With r²SCAN, we obtain for the spinel MnGa₂O₄(100) surface a valence band maximum below the vacuum level of 4.8 eV.